Computed values

crystal & space group & system & functional & remark & result \\
\hline
BaSrPb2O6 & Fm-3m & (210)-oriented surface & r²SCAN & perhaps lowered by a distortion & E_surf 0.90 J/m2 \\
Ga2GeSe & I-42d & - & HSE & - & smallest vertical energy difference, up to 5 eV, between the electron band and the next band near the conduction band edge in HSE06 0.82 eV \\
InMoO3 & P-1 & - & r²SCAN & - & bulk elastic modulus 159 GPa \\
CdSc2Se4 & Fd-3m & - & Boltzmann equation in r2SCAN+rVV10 & - & r2SCAN BTE coherent share of κ_lat at 300 K 5.33 %; ratio of largest to smallest principal lattice thermal conductivity at 300 K from the phonon Boltzmann equation at the r²SCAN level 1.00; κ_lat along the lowest-conductivity axis (T = 300 K, BTE, r²SCAN) 4.94 W/m-K; average phonon linewidth-to-frequency ratio at 300 K from the Boltzmann transport equation with r2SCAN 1.59 %; lattice thermal conductivity (κxx + κyy + κzz)/3 at 300 K (r2SCAN, BTE) 4.94 W/m-K \\